r2SCAN predicts that Al3AuY2 (space group Cm, #8) has an electric field gradient (EFG) V_zz at gold nuclei of 12.7 ×10²¹ V/m², an asymmetry parameter η of the Au EFG tensor of 0.84, a size of the Au NMR quadrupolar coupling C_Q of 168 MHz and a highest nuclear quadrupole resonance frequency of gold of 93.2 MHz.

r2SCAN+rVV10 gives HgYCsSe3 (space group Cmcm, #63) an electric field gradient (EFG) V_zz at mercury nuclei of -18.7 ×10²¹ V/m², an asymmetry parameter η of the Hg EFG tensor of 0.30, a size of the Hg NMR quadrupolar coupling C_Q of 175 MHz and a highest nuclear quadrupole resonance frequency of mercury of 88.9 MHz.

r2SCAN gives Co2La2Si2C (space group C2/m, #12) (remark: With all its spins parallel, the crystal lies 16 meV per spin above this order in r2SCAN, which is far less than in the model. So its spins don't follow the model, and none of these values can be relied on) a Θ_CW of -21 K.

r2SCAN gives Ca5Si2P (space group I4/mcm, #140) a net magnetization of 0.00 μB per atom.